Compound & Space group & System & Functional & Remark & Result \\
\hline
orthorhombic HfReS₂Te₂ & Imm2 & (110) slab, 5.3 Å slab & DFT (PBE) & - & average nearest-neighbour interatomic distance 2.500 Å; film thickness measured between the outermost atomic centers 4.313 Å; minimum interatomic distance 2.338 Å \\
CoCuAl2 & Cmmm & - & DFT-LDA & doubtful & density of states within about 0.4 eV of the Fermi energy 0.605 states/eV per atom \\
tetragonal tungsten(VI) oxide & P4/ncc & Mo(W) defect, 1/8 substitution & LAK & doubtful: it includes the strain energy of another functional's geometry & energy of substitution 0.79 eV \\
orthorhombic Ti₃WC₂ & Ima2 & - & DFT (r2SCAN) & - & cell parameter a 6.060 Å; unit cell dimension b 8.375 Å; unit-cell edge length c 6.042 Å \\